DFT results

[r2SCAN] BaTaF7 in #205: average electron effective mass = 34.00 m_0